First-principles data

## gaseous H2O2, name: hydrogen peroxide
binary-encounter-Bethe (BEB) theory on Hartree-Fock orbitals with an ωB97M-V threshold results
remark: not checked against measurements
electron energy E_max at peak ionization cross section: 100 eV

## gaseous C2H3F, name: fluoroethylene
binary-encounter-Bethe (BEB) theory on Hartree-Fock orbitals with an ωB97M-V threshold results
remark: not checked against measurements
electron energy E_max at peak ionization cross section: 90 eV

## gaseous GeHF2Cl, name: chlorodifluorogermane
binary-encounter-Bethe (BEB) theory on Hartree-Fock orbitals with an ωB97M-V threshold results
remark: not checked against measurements
electron energy E_max at peak ionization cross section: 90 eV

## gaseous MeCpH, name: 1-methylcyclopentadiene
binary-encounter-Bethe (BEB) theory on Hartree-Fock orbitals with an ωB97M-V threshold results
remark: not checked against measurements
electron energy E_max at peak ionization cross section: 74 eV

## gaseous tBu, name: tert-butyl radical
binary-encounter-Bethe (BEB) theory on Hartree-Fock orbitals with an ωB97M-V threshold results
remark: not checked against measurements
electron energy E_max at peak ionization cross section: 74 eV

## gaseous CH2FCF3, name: 1,1,1,2-tetrafluoroethane
binary-encounter-Bethe (BEB) theory on Hartree-Fock orbitals with an ωB97M-V threshold results
remark: not checked against measurements; its ionization threshold is unsure
electron energy E_max at peak ionization cross section: 119 eV

## gaseous CHF=CF, name: 1,2-difluorovinyl radical
binary-encounter-Bethe (BEB) theory on Hartree-Fock orbitals with an ωB97M-V threshold results
remark: not checked against measurements
electron energy E_max at peak ionization cross section: 104 eV

## gaseous C2H5Cl, name: chloroethane
binary-encounter-Bethe (BEB) theory on Hartree-Fock orbitals with an ωB97M-V threshold results
remark: not checked against measurements
electron energy E_max at peak ionization cross section: 72 eV